Simulation summary

Rb4OsO4 (C2/m) by r²SCAN → site magnetic moment (max.) 0.81 Bohr magnetons, magnetic polarization J 0.00 T, E(lowest non-FM order) − E(FM) -1 meV per magnetic atom
RbUSe2 (R-3m) by PBE → site magnetic moment (max.) 2.53 Bohr magnetons, magnetic polarization J 0.28 T, magnitude of the spin polarisation of the Fermi-level density of states 100 %, E(lowest non-FM order) − E(FM) 1 meV per magnetic atom
cubic Cr3RhN (Pm-3m, no. 221) by r²SCAN → site magnetic moment (max.) 2.32 Bohr magnetons, magnetic polarization J 0.00 T, magnitude of the spin polarisation of the Fermi-level density of states 0.0 %, E(lowest non-FM order) − E(FM) -324.6 meV per magnetic atom
Co2Mn2OS3 (C2) by r²SCAN → site magnetic moment (max.) 3.76 Bohr magnetons, magnetic polarization J 0.34 T, E(lowest non-FM order) − E(FM) -260.1 meV per magnetic atom